Crystal; Symmetry; Functional; Compression modulus [GPa]
GaAl₂MoSc₂; C2/m, No. 12; PET-OMAD-S (machine-learned potential); 99
Zn₃AuPd₂; P4/mmm, No. 123; PET-OMAD-S (machine-learned potential); 146
Cd4Te3O; P-43m; PBEsol; 51
CuMoNb; P4/nmm, No. 129; PET-OMat-S (machine-learned potential); 187
CsRbNaIrCl6; F-43m; PBEsol; 24
TiMoSe2Te2; P-6m2; r2SCAN+rVV10; 37
In₂Se₅; I4/m, No. 87; PBEsol; 24
SnCrMn₂; F-43m, No. 216; PET-OMat-S (machine-learned potential); 76
AgYSe₂; P3m1, No. 156; PET-MAD-S 1.6+D3(BJ) (machine-learned potential); 57
KH4WNS4; I-4; rVV10; 15
Bi₄Zr₄Ag₃Zn; I4mm, No. 107; PBEsol; 74
Ba3SrAu2O4Cl2; Cm; SevenNet-l3i5 (machine-learned potential); 42
TaAlBa₂O₆; Fm-3m, No. 225; SevenNet-0 (machine-learned potential); 155
Sr3Ga4; Immm; HSE06; 34
Al4NP2As; Pmm2; PBEsol; 97
LaKTe₂; R-3m, No. 166; PET-MAD-S 1.6 (machine-learned potential); 25